First-principles data

With r2SCAN ΔSCF on r2SCAN+rVV10 geometries, we obtain for a C atom (in C4H10AlO4; bonded to H, O and 2 C) of the adsorbed product of the step O-AlMe(OiPr)* + O3 → O-Al(OiPr)(OOOMe)* (earlier: AlMe2(OiPr) monomer binds at O-H and loses Me as CH4) on α-cristobalite SiO2(101) surface with 4.9 single silanol groups per nm² (coverage 0.61 per nm²) (remark: not checked against measurements; the product may have lower forms) a C 1s BE shift from gas-phase DMAI (reference atom: C bonded to H, O and 2 C) of 0.05 eV, an initial-state part of the C 1s shift (relative to C bonded to H, O and 2 C in gaseous AlMe2(OiPr)) of 0.65 eV and a final-state (screening) part of the C 1s shift (relative to C bonded to H, O and 2 C in gaseous AlMe2(OiPr)) of -0.60 eV.
With ωB97M-V/SMD//B3LYP-D4, we obtain for the cleavage of the Ge–Ge bond in the Ge cluster model GeH(GeH3)2-GeH3 by aqueous OH⁻ (3 further explicit waters, etchant at 1 mol/L, direct path with no adduct) (remark: this method missed its lab check; ωB97M-V's barriers for Ge and SiGe are far above those from measured etch rates) a ΔG‡(25 °C, largest rise from reactants or any earlier minimum) of 115.6 kJ/mol, a base-10 logarithm of the per-bond Eyring rate in s⁻¹ at 25 °C and an etchant concentration of 1 mol L⁻¹ of -7.5 and a log10 of the dilute-limit bimolecular TST rate constant per bond in M⁻¹ s⁻¹ at 25 °C of -7.5.
With ωB97M-V/SMD//B3LYP-D4 with 12 explicit outer waters, we obtain for the aqueous equilibrium [Zn(H2O)6]²⁺ + C2H3N3 ⇌ [Zn(C2H3N3)(H2O)5]²⁺ + H2O (ligand, in any protonation state: 1,2,3-triazole) (remark: this method missed its lab check; the method's mean absolute error on like measurements is 1.8 log units) a log10 of the stability constant at 25 °C of 2.3 and a ΔG°_rxn(25 °C) of -13.1 kJ/mol.
With r2SCAN+rVV10, we obtain for an antipolar Pbca ZrO2 (001) slab in vacuum (5 cation layers) (indexed on a 10.1 × 5.3 × 5.1 Å cell, bare) (remark: this method missed its lab check) a bulk-referenced out-of-plane strain between cation planes 1 and 2 (labeled from the surface, two-face average) of -1.6 % and a bulk-referenced out-of-plane strain between cation planes 2 and 3 (labeled from the surface, two-face average) of 0.0 %.
With rev-vdW-DF2//r2SCAN+rVV10, we obtain for the reaction Hf(NMe2)4 → C8H23HfN4* + H* (by C-H scission; Hf(NMe2)4 = tetrakis(dimethylamido)hafnium) at a full inhibitor layer of butanal (bound by butanal → C4H7O* + ½ H2; 3.8 per nm²) on Ru (0001), bare (1.57 nm² cell) (remark: not checked against measurements; a product has no bond to the surface, and might desorb) an adsorbed-product state energy with respect to the isolated reactants of 0.18 eV.
Calculations on the gas-phase reaction Ru(C2H5)Cp(CO)2 + SiH3OH → Ru(OSiH3)Cp(CO)2 + C2H6 (second reactant: a molecular model of a lone silanol, in its smallest model; surface modeled: silica) with PBE0-D3(BJ)//ωB97X-D3(BJ) (remark: not checked against measurements) yield a Δ_rH(298 K) of -0.1 kJ/mol.
With r2SCAN+rVV10//rev-vdW-DF2, we obtain for the reaction Ti(N(CH3)2)2Cp(NH)* → Ti(N(CH3)2)2CpN* + H* on N/Ti-terminated TiN(100) (remark: this method puts whole depositions too far uphill) a ΔE_rxn (species adsorbed separately) of 0.68 eV.
Calculations on interstitial H in amorphous Ga2O3 (180-atom sample no. 6, Fermi level at the conduction band minimum, against ½H2) with HSE (remark: a learned potential made the glass; not checked against measurements) yield an E_f at the most stable site (q = +1) of -0.53 eV and a ΔE_f(q = -1) at the lowest-energy site, with q = -1 limited to the hydride of 0.27 eV.
Calculations on perovskite-type LaAlO3 ((001) film at -1% biaxial strain, space group I4/mcm) with r2SCAN+rVV10 (remark: not checked against measurements) yield an elastic strain energy relative to the stress-free state of 9.9 meV per formula unit and a mean of the two in-plane principal stresses (tension taken as positive) of -3.4 GPa.
Calculations on SiH(ads) → H(ads) + Si(ads) on Mo(110) with 14.3 Si atoms per nm² preadsorbed (1.12 nm² cell) with RPBE//rev-vdW-DF2 (remark: the surface itself rearranges; the layer rearranges into a higher form than its reference, and a lower one may exist) yield an activation energy of the reverse reaction from the separately adsorbed products of 0.59 eV.
Calculations on decomposition of adsorbed CH2C(C)O to adsorbed CH2CO and adsorbed atomic carbon on the Rh(111) surface with r2SCAN+rVV10//rev-vdW-DF2 (remark: not checked against measurements; the slab's lower magnetic state isn't used) yield a ΔE_rxn (species adsorbed separately) of -0.39 eV.
With B3LYP-D4/C-PCM, we obtain for the second intermediate in the aqueous cleavage of the Si-N bond of SiF3-NHSiH3 (a cluster model of silicon nitride) by water (helped by ethylenediamine) (3 further explicit waters, etchant at 1 mol/L, associative path; at this point: adduct) a d(Si–N) for the bond to the leaving group of 1.724 angstrom, a Si-O bond length (entering group) of 1.659 angstrom and an angle subtended at the central atom by the added group and the leaving group of 124 deg.
With PBE0-D3(BJ) on r2SCAN+rVV10 geometries, we obtain for the reaction Si-N + NH3 → Si-NH2 + H-N of one molecule with one Si-N bond in Hf2Si2O5N2 glass (at one 1.7 Å bond picked as typical, with the attacked Si bonded to 2 O and 2 N, and the leaving N to 3 Si at angles of 122° and 123° to the bond) (remark: a learned potential made the glass; the attacked bond doesn't fully break) a calculated E_g (supercell, Γ, product state) of 4.89 eV.
With ωB97X-D3(BJ), we obtain for gaseous nBuNH2⁺ (doublet, cation of: butylamine) a maximum Hirshfeld spin on an individual CH2 fragment of 0.16 and a Hirshfeld ρ_s(NH2 group) of 0.69.
With transition-state theory on HSE06-D3(BJ)//r2SCAN+rVV10, we obtain for the reaction Ru(C6H6)(chd) → Ru(C6H6)* + chd (Ru(C6H6)(chd) = (benzene)(1,3-cyclohexadiene)ruthenium) at a full inhibitor layer of acetic acid (bound by AcOH + NH2* → C2H3O2* + NH3; 4.3 per nm²), less one molecule per cell, on non-crystalline Si3N4 with 4.3 surface NH2 and 4.3 surface NH per square nanometer (1.16 nm² cell, gas at 10 Pa) (remark: not checked against measurements; from a constrained structure, not a true saddle; its edge-sharing tetrahedra may be unusually reactive; one patch of a glass that a learned potential made; the constraint may raise the top; the slab has a lower form; with estimated vibrations) a log10 of the forward rate constant from the adsorbed state (s⁻¹) at 250 °C of -20.2.
With HSE06 on r2SCAN geometries, we obtain for an Mo atom inserted into amorphous HfAl2O5 (charge +4, Fermi level at mid-gap, mean over cells' lowest sites) (remark: not checked against measurements; a learned potential made the glass; the glass settled further in some cells) a solution energy relative to an isolated Mo atom of -3.33 eV.
Calculations on SiH3(NiPr2) on Si(100)-(2×1) bearing a NH2–H pair on every dimer in the same-side (non-alternating) arrangement along the row (coverage 0.85 per nm², intact) with r2SCAN+rVV10 yield a substrate deformation energy E_def,sub of 0.02 eV, a deformation energy of the adsorbate of 0.03 eV, an interaction energy (E_int) of the distorted fragments, adsorbate and surface of -0.54 eV and a nonlocal dispersion contribution to the adsorption energy of -0.39 eV.
With detailed balance with unit sticking on r2SCAN+rVV10//rev-vdW-DF2, we obtain for CH2CO on Ni(111) (remark: the same calculation in rev-vdW-DF2 missed its lab check on binding energies) a desorption rate constant at 200 °C, log10(k/s⁻¹) of 0.4, a desorption rate constant at 300 °C, log10(k/s⁻¹) of 3.3 and a desorption rate constant at 400 °C, log10(k/s⁻¹) of 5.4.
Calculations on interstitial F at the Σ5 (310)[001] symmetric tilt grain boundary in fluorite CoSi2 (1.12 solute atoms per nm²) with LAK + Landauer transport (remark: the same calculation in r2SCAN missed its lab check on pure metals' clean boundaries; a lower structure may exist; may not be converged) yield a solute-induced increase in specific grain boundary resistance of 0.78 fΩ m², an area-normalized resistance of 3.25 fΩ m², a mean probability of electron backscattering at the interface of 71.9 % and an area-normalised Landauer conductance, G/A of 0.2212 ×10¹⁵ S/m².
With optB88-vdW//rev-vdW-DF2, we obtain for an adlayer of CH3O on Si-terminated ZrSi2(021) (axes c < a < b) (0.92 nm² cell) (remark: not checked against measurements; the surface itself rearranges) an average formation energy per adsorbate at a coverage of 6.6 nm⁻², relative to gas-phase CH4, H2O and H2 of -0.26 eV, an average formation energy per adsorbate at a coverage of 7.6 nm⁻², relative to gas-phase CH4, H2O and H2 of -0.20 eV, an average formation energy per adsorbate at a coverage of 8.7 nm⁻², relative to gas-phase CH4, H2O and H2 of -0.13 eV, an average formation energy per adsorbate at a coverage of 9.8 nm⁻², relative to gas-phase CH4, H2O and H2 of -0.05 eV and an average formation energy per adsorbate at a coverage of 10.9 nm⁻², relative to gas-phase CH4, H2O and H2 of 0.11 eV.
With transition-state theory on HSE06-D3(BJ)//r2SCAN+rVV10, we obtain for isopropoxodimethylaluminium adsorbed on a full inhibitor layer of aniline (bound by aniline + OH* → C6H6N* + H2O; 4.5 per nm²), less one molecule per cell, on amorphous Al2O3 surface with an OH density of 7.2 nm⁻² (1.11 nm² cell) (remark: not checked against measurements; one patch of a glass that a learned potential made; the slab has a lower form; with estimated vibrations) a common logarithm of k_des in s⁻¹ for the molecularly adsorbed species leaving intact at 150 °C of 11.3.
With transition-state theory on optB88-vdW//r2SCAN+rVV10, we obtain for the reaction aniline → NHPh* + H* (by N-H scission) on amorphous HfO2 with 6.7 F per nm² (1.19 nm² cell, gas at 10 Pa) (remark: r2SCAN+rVV10 missed its lab check on sticking probabilities; one patch of a glass that a learned potential made; the slab has a lower form; with estimated vibrations) a log10 of the back-reaction rate constant in s⁻¹ at 250 °C of 12.0.
With harmonic transition-state theory on optB88-vdW//rev-vdW-DF2, we obtain for the Al–I scission step Al(C5H7O2)I* → Al(C5H7O2)* + I* (C5H7O2 = acetylacetonate) on Al/Rh-terminated RhAl(110) (acac: acetylacetonate) (remark: the same calculation in rev-vdW-DF2 missed its lab check on barriers; an earlier saddle may be higher) a log10 of the site-normalized backward rate constant in s⁻¹ at unit coverages, 300 °C of 10.6.
With r2SCAN+rVV10, we obtain for one NO molecule in fluorinated silica glass (SiOF) at 7 at.% F (simulated as Si36F8O68) (at one cell's bottleneck, centred 2.49 Å from the nearest atom of the undisturbed glass, closest contact N to F 2.58 Å) (remark: not checked against measurements; the glass is a bond-switching model; the search can miss sites where the gas takes an electron or reacts) an activation energy for permeation, from the gas phase to the top of the easiest path through the glass of -0.01 eV, an overall diffusion barrier along the optimal minimum-energy path (MEP) through the glass, referenced to the lowest-energy site of 0.33 eV and a zero-point vibrational energy correction to the permeation barrier height of 0.04 eV.
Calculations on Al/Ir-terminated IrAl(110) with adsorbed CH2CCHCCH with detailed balance with unit sticking on rev-vdW-DF2 (remark: this method missed its lab check on binding energies) yield a desorption rate constant at 200 °C, log10(k/s⁻¹) of -17.6, a desorption rate constant at 300 °C, log10(k/s⁻¹) of -11.0 and a desorption rate constant at 400 °C, log10(k/s⁻¹) of -6.4.
Calculations on a Mo-for-Al substitution in rhombohedral aluminium trifluoride with G₀W₀@r2SCAN + r2SCAN relaxation energies (remark: less sure for a partly filled d or f shell; an unsure finite-size correction; the carriers may be the host's own; a charge may not be stable; the host's gap may be too narrow; a doubtful quasiparticle; not converged with the cell's size; not checked against measurements) yield a (3+/2+) thermodynamic transition level above the valence band edge of 1.94 eV.
Calculations on monoclinic (P21/c) ZrO2 with Si on 6.25% of the cation sites and uncompensated vacancies on 1.56% of the O sites (stress-free, one quasi-random Zr30Si2O63 cell) with GGA-PBEsol (remark: not checked against measurements) yield an energy relative to the polar o-phase (Pca2_1) of -42.4 meV per formula unit.
With r²SCAN, we obtain for V_O near the Al2O3/Al0.25Ga0.75N(0001) interface (2.7 Å into the amorphous Al2O3 from interface 1, the Ga face, (0001), of Al0.25Ga0.75N against Al2O3, at a site bonded to 4 Al) (remark: one site in one model; a metastable level in HSE06; includes a wider rearrangement of the stack; the same calculation in HSE06 missed its lab check) a +1/0 CTL relative to the Al0.25Ga0.75N VBM of 2.15 eV.
With harmonic transition-state theory on r2SCAN+rVV10//rev-vdW-DF2, we obtain for CH3CH(CH3)NCHCHNC(CH3)CH3* → CH3CH(CH3)NCHCHNC(CH2)CH3* + H* on Al/Co-terminated CoAl(110) (remark: the same calculation in rev-vdW-DF2 missed its lab check on barriers; the program warned about an electronic state; the slab's lower magnetic state isn't used) a log10 of the rate constant of the forward reaction in s⁻¹ at 200 °C of 7.7, a log10 of the rate constant of the forward reaction in s⁻¹ at 300 °C of 8.8, a log10 of the rate constant of the forward reaction in s⁻¹ at 400 °C of 9.5 and a log10 of the site-normalized backward rate constant in s⁻¹ at unit coverages, 300 °C of -0.2.
Calculations on the gas-phase reaction Hf(CH3O)3Cp + Si(OH)(NH2)3 → Hf(OSi(NH2)3)(CH3O)3 + CpH (second reactant: a molecular model of a silanol on nitride; surface modeled: silicon nitride) with ωB97X-D3(BJ) (remark: the new group bends back onto the metal, which a surface may not allow) yield a ΔS_r(T = 298 K, P = 1 bar) of -15.7 J/(mol K) and a change in zero-point energy on reaction of -0.8 kJ/mol.
Calculations on the first intermediate in the aqueous cleavage of the Si-Si bond of SiH-Si at a corner of a ten-atom cage cut from silicon and capped with H, as on a (111) face (a cluster model of silicon) by water (3 further explicit waters, in pure water, associative path; at this point: adduct) with B3LYP-D4/C-PCM yield a Si(central)–Si(leaving) bond length of 2.348 angstrom, a Si-O bond length (entering group) of 1.870 angstrom and an angle subtended at the central atom by the added group and the leaving group of 93 deg.
Calculations on perovskite CaTiO3 with 1 La for Ca and 1 Al for Ti in 8 formula units (one quasi-random cell, stress-free, space group P1) with DD-PBE0 on r2SCAN+rVV10 geometries (remark: not checked against measurements) yield a calculated energy gap of 3.82 eV.